Computed values

formula, case, theory, CBM depth below vacuum [eV]
Sn2GeSe6, 2D sheet, DFT (PBE), 5.4